r²SCAN+rVV10 run on a free-standing (10-11) film of 6 cation layers cut from hexagonal (P-3m1) La2O3, indexed on a 3.9 × 3.9 × 6.1 Å cell, 2×1 cell, with 5 H2O taken up on each face per 55 Å² cell (remark: not checked against measurements) finished: separation of cation layers 1 and 2 (layer 1 outermost, mean of the two faces) = 3.133 Å, separation of cation layers 2 and 3 (layer 1 outermost, mean of the two faces) = 2.932 Å, separation of cation layers 3 and 4 (layer 1 outermost, mean of the two faces) = 3.002 Å
r²SCAN+rVV10 run on unsupported 5-cation-layer Hf0.5Zr0.5O2 (111) slab cleaved from the centrosymmetric orthorhombic Pbcn phase, hkl for a 4.9 × 5.7 × 5.2 Å cell, Hf/Zr planes alternating, 2 × (O → NH) per face per 48 Å² (remark: not checked against measurements; it may have no barrier to the lower form; sensitive to the arrangement of H; only metastable) finished: d_1,2 (cation layers numbered from the higher-E_vac surface) = 3.000 Å, d_2,3 (cation layers numbered from the higher-E_vac surface) = 3.053 Å, d_3,4 (cation layers numbered from the higher-E_vac surface) = 3.050 Å, d_4,5 (cation layers numbered from the higher-E_vac surface) = 3.001 Å
r²SCAN+rVV10 run on freestanding (111)-oriented HfO2 thin film 5 cation layers thick, cut from the ferroelectric orthorhombic Pca2_1 phase, peroxide-type oxygen adsorption on both sides, 4 O per side per 45 Å² cell, polar c-axis (remark: not checked against measurements; the relaxation didn't fully converge; without spin, though a triplet is lower in r2SCAN+rVV10) finished: cation-plane spacing d(1–2), numbered inwards from the face at the positive end of the polarisation = 2.985 Å, cation-plane spacing d(2–3), numbered inwards from the face at the positive end of the polarisation = 2.927 Å, cation-plane spacing d(3–4), numbered inwards from the face at the positive end of the polarisation = 2.933 Å, cation-plane spacing d(4–5), numbered inwards from the face at the positive end of the polarisation = 3.197 Å